Computed values

crystal  system  method  remark  Si 2p chemical shift relative to the same atom in the absence of the defect [eV]
SiO2 on (1-100) 4H-SiC  Si atom (bonded to 2 O at 1.66 to 1.73 Å and 1 C at 1.99 Å; 2.7 Å from the defect's centre; 1.4 Å into the amorphous SiO2 from the interface) at interstitial C (charge -1; spin moment 1 μB; 0.9 Å into the 4H-SiC from the interface) in a stack  PBEsol ΔSCF on HSE06 geometries  atoms' shifts narrowly missed their lab check; one small model of the interface; the mean of any spin-split line; includes a wider rearrangement of the stack; atoms move off their sites; the frozen core made Si's shifts 12% too large in test molecules  -1.69